r2SCAN+U gives MoO₆Zr₂ [P1̄] a hole mass (at 25° from a) of 1.3 m_e, a hole mass (at 23° from the normal to the ab plane) of 2.2 m_e and a hole mass (at 11° from the normal to the ac plane) of 7.0 m_e.
DFT (r2SCAN) predicts that Au₃Ga₅Y₂ [Cmc2₁] has a mean Bader charge (Y) of 1.72 e, a mean Bader charge (Au) of -1.41 e and a mean Bader charge (Ga) of 0.16 e.
DFT (r2SCAN) predicts that CoGa₄Ge₂Y₂ [I4/mmm] has a quadrupole coupling size (Ge) of 19.3 MHz and a highest NQR line (Ge) of 3.22 MHz.
r2SCAN + spin-orbit coupling predicts that NaAuThTe3 [Cmcm] has a r2SCAN gap with the coupling of 1.02 eV.
DFT (r2SCAN) predicts that Ag₅CaSc₄ [P4/mmm] has an electrons per atom (filled shells, Sc 3d) of 1.9, a band centre from the Fermi level (filled shells, Sc 3d) of -1.74 eV, an electrons per atom (filled shells, Ag 4d) of 9.8 and a band centre from the Fermi level (filled shells, Ag 4d) of -5.30 eV.
r2SCAN+rVV10 shifted to the HSE06 gap gives C₄H₁₀SeSn [P2₁/c] a refractive index at 589 nm (along b) of 1.80, a refractive index at 589 nm (at 43° from c) of 1.81 and a refractive index at 589 nm (at 37° from a) of 1.89.
DFT (r2SCAN) predicts that Sc12Mg3Zr [P4/mmm] has a mean Bader basin volume (Sc) of 22.3 Å³, a mean Bader basin volume (Mg) of 26.1 Å³ and a mean Bader basin volume (Zr) of 45.9 Å³.
DFT (r2SCAN) predicts that Au₆Pd₅ [Cmmm] has a permittivity at 633 nm (ε1) of -6.8 and a permittivity at 633 nm (ε2) of 16.
DFT (r2SCAN) predicts that Heusler Co₂NbSn has a reflectance (450 nm) of 59 %, a reflectance (550 nm) of 59 %, a reflectance (633 nm) of 56 % and a reflectance (650 nm) of 54 %.
DFT (r2SCAN) predicts that 8H-CSi [P6₃mc] has an electrons per atom (filled shells, Si 3p) of 2.0, an electrons per atom (filled shells, C 2p) of 3.8 and a band centre from the valence band top (filled shells, C 2p) of -3.65 eV.
r2SCAN+rVV10 gives Cs₂O₅Os [Fmm2] a volume of 23 Å³/atom.
r2SCAN+rVV10 predicts that C₇H₁₂NO₅P [P1̄] has an energy above hull of 138 meV/atom, a cohesive energy of 4.65 eV/atom and a density of 1.64 g/cm³.
DFT (r2SCAN) gives Ru4RhAl5 [P4/mmm] an interband ε2 (3 eV) of 10 and an interband ε2 (5 eV) of 5.6.
r2SCAN+rVV10 predicts that P₂S₆ScTl [Fdd2] has a field gradient Vzz (P) of 0.21 ×10²¹ V/m² and a field gradient's asymmetry (P) of 0.15.
r2SCAN+rVV10 predicts that RbKCo2Se4 [C2] has a formation energy of -0.7 eV/atom.
DFT (r2SCAN) gives Cu₂Ga₂Sr₃ [Pbcm] a magnetisation of 0.012 T and a spin polarisation at Fermi level of 6 %.